Calculated properties

- a-In–Ga–Zn–O with cation ratio In:Ga:Zn = 2:3:1, O atom (bonded to 1 In and 2 Ga; 2.10 Å from the defect) at interstitial H (charge +1; as a hydroxyl; nearest metals Zn at 2.3 Å, Ga at 2.6 Å, In at 2.6 Å, In at 2.7 Å and Ga at 2.9 Å): HSE06 on r2SCAN geometries (remark: such values missed their lab check; a learned potential made the glass) ¹⁷O quadrupole coupling C_Q (eQV_zz/h) 5.77 MHz
- reaction NH3* + F* → NH2* + HF* on Ru(0001) precovered with 13.8 O per nm², 1.02 nm² cell: harmonic transition-state theory on rev-vdW-DF2 (remark: this method missed its lab check on clean surfaces' barriers; the layer rearranges into a higher form than its reference, and a lower one may exist) log₁₀(k_1/s⁻¹), forward step, per site with θ = 1 for each adsorbed reactant, T = 200 °C 8.9, log₁₀(k_1/s⁻¹), forward step, per site with θ = 1 for each adsorbed reactant, T = 300 °C 9.5, log₁₀(k_1/s⁻¹), forward step, per site with θ = 1 for each adsorbed reactant, T = 400 °C 9.9, log10 of the reverse rate coefficient in s⁻¹ per surface site at 300 °C, for unit coverages of the reacting species 6.0
- 1T-HfS2-monolayer-supported Sb5 cluster, unreacted with the surface: r2SCAN+rVV10 (remark: this method missed its lab check) energy of the heaped or upright form relative to the flat-lying form -1.30 eV
- bixbyite In2O3 [Ia-3], N on O's site next to interstitial H, net spin 1 μB at charge +1 and 0 μB at charge 0, in a metastable form at charge 0: HISS + one-dimensional multiphonon theory with HSE06 coupling (remark: one charge is never the lowest (negative U); other routes probably dominate; such values missed their lab check badly, and real capture can be far faster) direct multiphonon electron capture cross-section at 300 K, charge state +1 7.2e-17 cm²
- the gas-phase ligand exchange NbCp(CO)4 + Al(CH3)3 → Nb(CH3)(CO)4 + Al(CH3)2Cp: ωB97M-V//ωB97X-D3(BJ) Eckart κ(T) for the highest transition state at T = 100 °C 1, Eckart κ(T) for the highest transition state at T = 200 °C 1, Eckart κ(T) for the highest transition state at T = 300 °C 1, Eckart κ(T) for the highest transition state at T = 400 °C 1
- sapphire (Al2O3), Rh at the Al position, charge -3, spin 1/2, about C1 symmetry, nucleus: Al with 6 O at 1.77 to 2.04 Å, 3.02 Å from the atom with the most spin: DD-PBE0 on HSE06 geometries (remark: this charge is never the stable one) e²qQ/h of ²⁷Al -7.22 MHz, spin-up minus spin-down electron count in the atom's Voronoi cell 0.000 electrons
- C on Hf's site near the interface of amorphous HfO2 on amorphous InGaZn4O7, 1.2 Å into the amorphous HfO2 from interface 1, at a site bonded to 5 O: r2SCAN (remark: one site in one model; includes a wider rearrangement of the stack; involves a charge at which the stack's own anions bond to each other; the same calculation in HSE06 missed its lab check) (+2/0) charge transition level above the VBM of amorphous InGaZn4O7 0.66 eV
- a single Os adatom on Au(111): r2SCAN+rVV10 (remark: this method missed its lab check on barriers) adatom migration barrier for hopping in the most favourable direction 0.131 eV, exchange diffusion barrier with a surface atom 0.659 eV
- hydroxylated (001) face of anatase-phase TiO2 bearing 4.7 terminal OH groups per square nanometer, O atom (in C3H9O3Ti; bonded to C and Ti; one of 2 alike) of the adsorbed product of the step O-H* + Ti(OMe)4 → O-Ti(OMe)3* + MeOH, coverage 0.78 per nm²: r2SCAN ΔSCF on r2SCAN+rVV10 geometries (remark: its lab check passed, but had no case like this; the real surface's full reconstruction is left out; the product may have lower forms) binding energy E_b of the oxygen 1s level with respect to the vacuum level of the surface without adsorbates (calibrated to one measured line) 537.03 eV, O 1s BE shift from the substrate signal 1.38 eV, initial-state contribution to the substrate-referenced oxygen 1s binding-energy shift 0.24 eV, final-state contribution to the O 1s core-level shift relative to the substrate peak 1.14 eV
- HfSiO4 [I41/amd], P on Si's site next to Si on Hf's site, charge -1, C1 symmetry, local vibrational mode: the only one, mainly a stretch of O-P: PBEsol at r2SCAN's lattice (remark: its lab check passed, but had no case like this; may lie within the host's longitudinal optical band) ω_harm 1144 cm⁻¹
- bare β-Si3N4(0001), N atom (bonded to N and O) of intact adsorbed N2O, coverage 0.67 per nm²: r2SCAN+rVV10 (remark: the surface is metastable, as it has a lower form) N-N bond distance 1.26 Å, internuclear distance of the nitrogen-oxygen bond 1.38 Å, height relative to the topmost heavy atom of the surface before adsorption 1.4 Å
- a-In–Ga–Zn–O with cation ratio In:Ga:Zn = 1:4:1, O atom (bonded to 2 In, 1 Ga and 1 Zn; 3.03 Å from the defect) at an O vacancy (charge 0; the missing O was bonded to 3 Ga; nearest metals Ga at 1.2 Å, Ga at 1.7 Å, Ga at 3.0 Å, Zn at 3.1 Å and Ga at 3.5 Å): r2SCAN (remark: such values missed their lab check; a learned potential made the glass) ¹⁷O quadrupole coupling C_Q (eQV_zz/h) 2.58 MHz, quadrupole asymmetry parameter η 0.71
- gaseous GaI3, name: gallium triiodide: binary-encounter-Bethe (BEB) theory on G0W0 levels//ωB97X-D3(BJ) (remark: not checked against measurements) Maxwellian electron-impact ionization rate coefficient at T_e = 2 eV 9.6e-16 m³/s, Maxwellian electron-impact ionization rate coefficient at T_e = 3 eV 7.1e-15 m³/s, Maxwellian electron-impact ionization rate coefficient at T_e = 5 eV 4e-14 m³/s, Maxwellian electron-impact ionization rate coefficient at T_e = 10 eV 1.7e-13 m³/s
- IrF6* → IrF5* + F* on Ir(211) with 11.0 × 10¹⁴ F atoms/cm² present beforehand, 1.09 nm² cell: rev-vdW-DF2 (remark: this method missed its lab check on clean surfaces' barriers; the barrier may be too high, as the path starts above the reactants' lowest state; the layer rearranges into a higher form than its reference, and a lower one may exist; a lower path, on which other bonds change too, may exist) transition-state energy relative to the gas-phase reactant 0.31 eV
- Ge(100)-(2×1):H with one H per dimer atom, etch step Br2(g) → Br (held as an anion, near the surface but with no covalent bond to it) + Br (on a further Ge and a further Ge), with the surface's Ge-Ge parted (the first reaction of Br2 near the Ge-Ge back bond of (*Ge)2GeBr2; once the site has reacted with 1 HBr), 1.28 nm² cell: r2SCAN+rVV10 (remark: so low a frequency is only rough) lower bound on the imaginary frequency of the transition state 46 cm⁻¹
- reaction Al(C2H5)(EtCp)* → Al(C2H5)* + (EtCp)* on Al-terminated Ni2Al3(10-11): rev-vdW-DF2 (remark: this method missed its lab check; an adsorbate's ring lies on the surface, and has nearly left its metal; the saddle has no imaginary mode on a rigid slab; the barrier may be too low, as DFT didn't follow the whole path) activation barrier relative to the adsorbed reactant 0.01 eV